DFT results

r2SCAN gives Be5Te3Se2 [I-4m2] an electron density of states mass of 0.64 m_e, an effective density of conduction states at 300 K of 1.3e+19 per cm³, a distance to the next conduction band of 0.39 eV, a hole mass of 0.44 m_e, a hole density of states mass of 1.2 m_e and an effective density of valence states at 300 K of 3.4e+19 per cm³. r2SCAN gives Au1 Cu2 Ni1 [I-4m2, #119] a volume of 12.7 Å³ per atom.